monoclinic MnFe2 in C2/m, -1.6% biaxial strain in the (010) plane
functional: GGA-PBEsol
largest Mn–ligand distance in the first coordination shell: 2.456 Å
out-of-plane strain ε⊥ for the (010) orientation: 1.479 %

ZnO in F-43m
functional: HSE06@PBE
calculated energy gap: 2.44 eV
expt.: band gap 3.27 eV (zinc blende)

tetragonal YInSnMoS8 in I-4m2, at 4.5 GPa
functional: GGA-PBE
remark: doubtful
mean density of states in a window of roughly ±0.4 eV centred on EF: 0.134 states/eV per atom

orthorhombic PHF2 in P212121, -2.25% biaxial strain in the (001) plane
functional: HSE06@PBE
calculated energy gap: 4.02 eV